Simulation summary

| formula | space group | method | lattice vibrational free energy at 50 K [meV atom⁻¹] | lattice vibrational free energy at 100 K [meV atom⁻¹] | lattice vibrational free energy at 200 K [meV atom⁻¹] | lattice vibrational free energy at 298 K [meV atom⁻¹] | lattice vibrational free energy at 600 K [meV atom⁻¹] | lattice vibrational free energy at 1000 K [meV atom⁻¹] |
|---|---|---|---|---|---|---|---|---|
| In | I4/mmm | r²SCAN | 7 | -6 | -50 | -105 | -320 | -666 |
| Ba3GeS5 | #140 | r²SCAN+rVV10 | 30 | 24 | 2 | -31 | -176 | -427 |
| Al2Ga2Ca | #139 | r²SCAN | 34 | 31 | 14 | -14 | -141 | -369 |
| Au3CsSe2 | #164 | r²SCAN+rVV10 | 15 | 4 | -33 | -82 | -275 | -591 |